We ran DFT-r2SCAN on monoclinic PaUTiO₆ in Pc and found that its mean discharge potential against lithium with a lower cut-off of 0.05 V is 0.27 V, its specific capacity for lithium down to 0.05 V is 510 mAh/g and its ΔV/V (Li half-cell, discharged to 0.05 V) is 77 %. We ran r2SCAN+rVV10 on ilmenite FeTiO₃ and found that its mean discharge potential against lithium with a lower cut-off of 0.05 V is 0.91 V, its specific capacity for lithium down to 0.05 V is 1060 mAh/g and its ΔV/V (Li half-cell, discharged to 0.05 V) is 89 %. We ran r2SCAN+rVV10 on monoclinic UTiO₅ in P2₁ and found that its mean discharge potential against lithium with a lower cut-off of 0.05 V is 0.74 V, its specific capacity for lithium down to 0.05 V is 708 mAh/g and its ΔV/V (Li half-cell, discharged to 0.05 V) is 62 %.